First-principles data

Fe3PtCo4 (space group P4/mmm); PET-OMat-S (machine-learned potential); formation energy: -0.05 eV per atom
PbSnCd2P3As (space group P1); r²SCAN; formation energy: -0.09 eV per atom
ZrMoSnS6 (space group P3m1); r2SCAN+rVV10; formation energy: -0.99 eV per atom
WNbSi2C4 (space group P3m1); SCAN (remark: doubtful: it includes the strain energy of another functional's geometry); formation energy: 0.10 eV per atom
Cu3SnO4 (space group Pc); MACE-MPA-0 (machine-learned potential) (remark: doubtful: it relaxed to a cell whose proportions differ from the given one's by over 8%); formation energy: -0.83 eV per atom
Ga4ScZr (space group P6/mmm); PET-OMAD-S (machine-learned potential); formation energy: -0.57 eV per atom
In4Al3P4Bi3 (space group R3m); r²SCAN; formation energy: -0.20 eV per atom
CH3SiNO (space group Pnma); r2SCAN+rVV10; formation energy: -0.36 eV per atom
AlKTe2 (space group I4/mcm); AM05 (remark: doubtful: it includes the strain energy of another functional's geometry); formation energy: -0.80 eV per atom
Nb5Ru (space group P4/mmm); PBEsol; formation energy: -0.14 eV per atom
Ni2PtMn3 (space group Cmmm); PBEsol (remark: not the ground state); formation energy: -0.04 eV per atom
Pt8SbP2 (space group C2/m); HSE06; formation energy: -0.41 eV per atom
ZrSn5Ga2O2 (space group Amm2); r²SCAN; formation energy: -0.44 eV per atom
VHf5C6 (space group C2/m); r²SCAN; formation energy: -1.02 eV per atom
Ti3MnO8 (space group R-3m); rev-vdW-DF2; formation energy: -2.75 eV per atom
Al2ScInN4 (space group I-4m2); optB86b-vdW (remark: doubtful: it includes the strain energy of another functional's geometry); formation energy: -1.07 eV per atom
TiZr3Te8 (space group C2/m); SCAN+rVV10 (remark: doubtful: it includes the strain energy of another functional's geometry); formation energy: -0.90 eV per atom
Ni5Pt3 (space group P4/mmm); BEEF-vdW; formation energy: -0.05 eV per atom
SnPb3TeSSe2 (space group C2/m); PBEsol; formation energy: -0.45 eV per atom
Sc5FeAg4 (space group P4/mmm); SCAN (remark: doubtful: it includes the strain energy of another functional's geometry); formation energy: -0.30 eV per atom
PtNiCs4Se4 (space group Cm); r²SCAN (remark: doubtful: it includes the strain energy of another functional's geometry); formation energy: -0.97 eV per atom
NiIr2Si2 (space group P3m1); LDA (remark: doubtful: it includes the strain energy of another functional's geometry); formation energy: -0.17 eV per atom
Ni3RuY4 (space group I4/mmm), I4/mmm order with 50% unlike pairs; PBEsol; formation energy: -0.34 eV per atom
C14H10As4 (space group P-1); r2SCAN+D3(BJ); formation energy: 0.11 eV per atom
NbCa2O4 (space group I4/mmm); r²SCAN; formation energy: -3.00 eV per atom
Pt5Ti3 (space group P2/m); SevenNet-0 (machine-learned potential) (remark: doubtful: it relaxed to a cell whose proportions differ from the given one's by over 8%); formation energy: -0.96 eV per atom
La2Ni3MnSn4 (space group P-4m2); PBEsol (remark: not the ground state); formation energy: -0.51 eV per atom
Al2Cu2PtIrNi2 (space group P-4m2); PBEsol; formation energy: -0.37 eV per atom
CdPb4Te5 (space group C2/m); MACE-MPA-0 (machine-learned potential); formation energy: -0.40 eV per atom
Al2Mo2C (space group P63/mmc); PET-OMAD-S (machine-learned potential); formation energy: -0.17 eV per atom
Y4Si5Ge3 (space group C2); r²SCAN; formation energy: -0.56 eV per atom
GaIr4Ca2Si3 (space group P-4m2); TPSS (remark: doubtful: it includes the strain energy of another functional's geometry); formation energy: -0.80 eV per atom